First-principles data

At the r²SCAN level, MgTa₃S₆ in No. 182 shows an imaginary part of the interband dielectric function at 3 eV of 9.5 and an imaginary part of the interband dielectric function at 5 eV of 8.0. According to HSE06, LaYbSe₃ in No. 63 has a computed band gap of 1.12 eV. At the r²SCAN level, Y₂Co₂Zn in No. 71 shows a net spin moment of 0.42 μB per atom. At the r2SCAN+rVV10 level, the 119Sn nuclear gamma resonance (NGR) spectrum of AgScSnSe₄ in No. 74 shows an isomer shift (IS) at the Sn site relative to CaSnO₃ or SnO₂ of 1.51 mm/s, an electric quadrupole splitting at the tin nucleus of 0.22 mm/s, an electric field gradient (EFG) V_zz at tin nuclei of -2.42 ×10²¹ V/m² and an EFG asymmetry parameter η at the Sn site of 0.83.